Simulation summary

PBEsol+DMFT predicts that a neutral vanadium vacancy in monoclinic SrV$_{2}$O$_{5}$ (P2$_{1}$/m) (calculated in a cell of 32 atoms) has a largest persistent d-electron local moment in the paramagnet of 0.981 μB and a largest instantaneous d-shell moment m$_{inst}$ of 1.623 μB.

PBEsol+DMFT predicts that Zr2FeSi2 (P4/mbm) has a largest persistent d-electron local moment in the paramagnet of 0.609 μB, a largest instantaneous d-shell moment m$_{inst}$ of 1.838 μB and a quasiparticle mass renormalisation of 1.631.